First-principles data

compound  symmetry  theory  remark  result
Cu5O2(AsO4)2  P-1  r2SCAN+U  without scattering by spins  lattice thermal conductivity along the a axis at 300 K from the Boltzmann transport equation with r2SCAN+U 3.63 W/mK; lattice thermal conductivity along the b axis at 300 K (BTE, r2SCAN+U) 2.76 W/mK; c-axis lattice thermal conductivity at 300 K from the Boltzmann transport equation with r2SCAN+U 2.52 W/mK; r2SCAN+U Boltzmann-transport lattice thermal conductivity κ$_l$ along the highest-κ direction at 300 K 4.17 W/mK; directionally averaged isotopically pure lattice thermal conductivity κ$_{lat}$ at 300 K from the Boltzmann transport equation with r²SCAN+U 2.84 W/mK
Cu$_4$O$_3$  I4$_1$/amd  r2SCAN+U  without scattering by spins  lattice thermal conductivity along the a axis at 300 K from the Boltzmann transport equation with r2SCAN+U 16.98 W/mK; lattice thermal conductivity along the b axis at 300 K (BTE, r2SCAN+U) 16.98 W/mK; c-axis lattice thermal conductivity at 300 K from the Boltzmann transport equation with r2SCAN+U 12.51 W/mK; r2SCAN+U Boltzmann-transport lattice thermal conductivity κ$_l$ along the highest-κ direction at 300 K 16.98 W/mK; directionally averaged isotopically pure lattice thermal conductivity κ$_{lat}$ at 300 K from the Boltzmann transport equation with r²SCAN+U 15.98 W/mK
CoTi$_2$O$_2$(PO$_4$)$_2$  P2$_1$/c  r2SCAN+U  without scattering by spins  lattice thermal conductivity along the a axis at 300 K from the Boltzmann transport equation with r2SCAN+U 5.14 W/mK; lattice thermal conductivity along the b axis at 300 K (BTE, r2SCAN+U) 4.22 W/mK; c-axis lattice thermal conductivity at 300 K from the Boltzmann transport equation with r2SCAN+U 4.57 W/mK; r2SCAN+U Boltzmann-transport lattice thermal conductivity κ$_l$ along the highest-κ direction at 300 K 5.55 W/mK; directionally averaged isotopically pure lattice thermal conductivity κ$_{lat}$ at 300 K from the Boltzmann transport equation with r²SCAN+U 4.78 W/mK
Ca2Ti3O8  C2/m  r2SCAN+U  -  lattice thermal conductivity along the a axis at 300 K from the Boltzmann transport equation with r2SCAN+U 4.07 W/mK; lattice thermal conductivity along the b axis at 300 K (BTE, r2SCAN+U) 4.46 W/mK; c-axis lattice thermal conductivity at 300 K from the Boltzmann transport equation with r2SCAN+U 5.32 W/mK; r2SCAN+U Boltzmann-transport lattice thermal conductivity κ$_l$ along the highest-κ direction at 300 K 5.33 W/mK; Λ$_{50}$ (r2SCAN+U phonon BTE, 300 K) 29.2 nm; directionally averaged isotopically pure lattice thermal conductivity κ$_{lat}$ at 300 K from the Boltzmann transport equation with r²SCAN+U 4.58 W/mK
FePtO$_4$  Cmmm  r2SCAN+U  without scattering by electrons or spins; metallic, and in good metals electrons carry most of the heat; the lattice part leaves out scattering by electrons, so may be too high  lattice thermal conductivity along the a axis at 300 K from the Boltzmann transport equation with r2SCAN+U 32.02 W/mK; lattice thermal conductivity along the b axis at 300 K (BTE, r2SCAN+U) 18.01 W/mK; c-axis lattice thermal conductivity at 300 K from the Boltzmann transport equation with r2SCAN+U 68.23 W/mK; r2SCAN+U Boltzmann-transport lattice thermal conductivity κ$_l$ along the highest-κ direction at 300 K 68.23 W/mK; directionally averaged isotopically pure lattice thermal conductivity κ$_{lat}$ at 300 K from the Boltzmann transport equation with r²SCAN+U 39.70 W/mK
double perovskite Sr$_2$CuWO$_6$  -  r2SCAN+U  without scattering by spins  lattice thermal conductivity along the a axis at 300 K from the Boltzmann transport equation with r2SCAN+U 2.63 W/mK; lattice thermal conductivity along the b axis at 300 K (BTE, r2SCAN+U) 2.63 W/mK; c-axis lattice thermal conductivity at 300 K from the Boltzmann transport equation with r2SCAN+U 2.39 W/mK; r2SCAN+U Boltzmann-transport lattice thermal conductivity κ$_l$ along the highest-κ direction at 300 K 2.63 W/mK; directionally averaged isotopically pure lattice thermal conductivity κ$_{lat}$ at 300 K from the Boltzmann transport equation with r²SCAN+U 2.56 W/mK
Mo$_2$O$_3$  R$\bar{3}$c  r2SCAN+U  without scattering by spins  lattice thermal conductivity along the a axis at 300 K from the Boltzmann transport equation with r2SCAN+U 23.68 W/mK; lattice thermal conductivity along the b axis at 300 K (BTE, r2SCAN+U) 23.68 W/mK; c-axis lattice thermal conductivity at 300 K from the Boltzmann transport equation with r2SCAN+U 39.30 W/mK; r2SCAN+U Boltzmann-transport lattice thermal conductivity κ$_l$ along the highest-κ direction at 300 K 39.30 W/mK; directionally averaged isotopically pure lattice thermal conductivity κ$_{lat}$ at 300 K from the Boltzmann transport equation with r²SCAN+U 30.20 W/mK
YAgCr$_2$O$_8$  I$\bar{4}$  r2SCAN+U  -  lattice thermal conductivity along the a axis at 300 K from the Boltzmann transport equation with r2SCAN+U 2.44 W/mK; lattice thermal conductivity along the b axis at 300 K (BTE, r2SCAN+U) 2.44 W/mK; c-axis lattice thermal conductivity at 300 K from the Boltzmann transport equation with r2SCAN+U 1.76 W/mK; r2SCAN+U Boltzmann-transport lattice thermal conductivity κ$_l$ along the highest-κ direction at 300 K 2.44 W/mK; Λ$_{50}$ (r2SCAN+U phonon BTE, 300 K) 9.5 nm; directionally averaged isotopically pure lattice thermal conductivity κ$_{lat}$ at 300 K from the Boltzmann transport equation with r²SCAN+U 2.22 W/mK
CuV$_5$O$_{12}$  C2  r2SCAN+U  without scattering by spins  lattice thermal conductivity along the a axis at 300 K from the Boltzmann transport equation with r2SCAN+U 1.17 W/mK; lattice thermal conductivity along the b axis at 300 K (BTE, r2SCAN+U) 1.20 W/mK; c-axis lattice thermal conductivity at 300 K from the Boltzmann transport equation with r2SCAN+U 1.72 W/mK; r2SCAN+U Boltzmann-transport lattice thermal conductivity κ$_l$ along the highest-κ direction at 300 K 1.72 W/mK; directionally averaged isotopically pure lattice thermal conductivity κ$_{lat}$ at 300 K from the Boltzmann transport equation with r²SCAN+U 1.33 W/mK
GaMoO$_3$  C2/c  r2SCAN+U  without scattering by spins  lattice thermal conductivity along the a axis at 300 K from the Boltzmann transport equation with r2SCAN+U 15.07 W/mK; lattice thermal conductivity along the b axis at 300 K (BTE, r2SCAN+U) 11.83 W/mK; c-axis lattice thermal conductivity at 300 K from the Boltzmann transport equation with r2SCAN+U 17.41 W/mK; r2SCAN+U Boltzmann-transport lattice thermal conductivity κ$_l$ along the highest-κ direction at 300 K 17.46 W/mK; directionally averaged isotopically pure lattice thermal conductivity κ$_{lat}$ at 300 K from the Boltzmann transport equation with r²SCAN+U 14.72 W/mK
NiMnF$_6$  R$\bar{3}$  r2SCAN+U  without scattering by spins  lattice thermal conductivity along the a axis at 300 K from the Boltzmann transport equation with r2SCAN+U 8.35 W/mK; lattice thermal conductivity along the b axis at 300 K (BTE, r2SCAN+U) 8.35 W/mK; c-axis lattice thermal conductivity at 300 K from the Boltzmann transport equation with r2SCAN+U 11.62 W/mK; r2SCAN+U Boltzmann-transport lattice thermal conductivity κ$_l$ along the highest-κ direction at 300 K 11.62 W/mK; directionally averaged isotopically pure lattice thermal conductivity κ$_{lat}$ at 300 K from the Boltzmann transport equation with r²SCAN+U 9.47 W/mK
La$_5$Mo$_2$O$_{12}$  C2  r2SCAN+U  without scattering by spins  lattice thermal conductivity along the a axis at 300 K from the Boltzmann transport equation with r2SCAN+U 3.86 W/mK; lattice thermal conductivity along the b axis at 300 K (BTE, r2SCAN+U) 4.61 W/mK; c-axis lattice thermal conductivity at 300 K from the Boltzmann transport equation with r2SCAN+U 3.95 W/mK; r2SCAN+U Boltzmann-transport lattice thermal conductivity κ$_l$ along the highest-κ direction at 300 K 4.89 W/mK; directionally averaged isotopically pure lattice thermal conductivity κ$_{lat}$ at 300 K from the Boltzmann transport equation with r²SCAN+U 4.24 W/mK